Mg4HgO5 in R-3m, rhombohedral | r2SCAN+rVV10 | mean atomic volume 10.6 Å3/atom
MnNbN in P4/nmm, tetragonal | DFT-r2SCAN | bulk modulus B 202 GPa